Calculated properties

Task: estimate the r²SCAN result for PtBeGe (F-43m).
Answer: magnetic moment 0.0 μB/atom